{"compound": "Sn₅O(AsO₄)₆", "space_group": "R3̄", "method": "r²SCAN", "density [g/cm³]": 4.10, "energy above competing phases [meV/atom]": 66, "cohesive energy [eV/atom]": 4.36}
{"compound": "CuInSi₄P₄", "space_group": "P1", "method": "DD-r2SCANH with spin-orbit coupling", "excess of the least direct gap over the band gap by DD-r2SCANH [eV]": 0.38}
{"compound": "ordered In₁.₅Ga₀.₅O₃", "space_group": "Pna2₁", "method": "HSE06", "computed band gap [eV]": 2.88}
{"compound": "Li4TiO4", "space_group": "Cmcm", "method": "r2SCAN+rVV10", "density [g/cm³]": 2.64, "energy above competing phases [meV/atom]": 4, "cohesive energy [eV/atom]": 5.14}
{"compound": "NiSn₃", "space_group": "Cmce", "method": "r²SCAN", "formation energy [eV/atom]": -0.02}
{"compound": "In12AlP13", "space_group": "R3", "system": "light: sun, lifetime: 1, gap: HSE06, bands: semilocal", "method": "AMSET (on r2SCAN's bands)", "mobility of electrons in the cell [cm²/(V s)]": 2192.7, "mobility of holes in the cell [cm²/(V s)]": 142.4}
{"compound": "Pb₁₇PtZr₆Ti₁₂O₅₄", "space_group": "Pm", "method": "r²SCAN", "density [g/cm³]": 7.71, "cohesive energy [eV/atom]": 5.84}
{"compound": "Li₃BiZn₂O₆", "space_group": "C2/m", "method": "r²SCAN", "density [g/cm³]": 6.29, "energy above competing phases [meV/atom]": 18, "cohesive energy [eV/atom]": 3.89}
{"compound": "Na₂Zn₁₁S₁₂", "space_group": "P4̄m2", "system": "face: (1 0 0)", "method": "r2SCAN+rVV10", "surface energy of the lowest termination of (100) [J/m²]": 0.70}
{"compound": "PmB₄", "space_group": "P4/mbm", "method": "r²SCAN", "shear modulus [GPa]": 160, "Young's modulus [GPa]": 371}
{"compound": "Y₃HfN₄", "space_group": "R3̄m", "method": "r²SCAN", "density [g/cm³]": 7.59, "energy above competing phases [meV/atom]": 15, "cohesive energy [eV/atom]": 6.70, "states at Fermi level [per eV per atom]": 0.15}
{"compound": "NiTiF₈", "space_group": "C2", "method": "HSE06", "computed least direct gap [eV]": 3.58}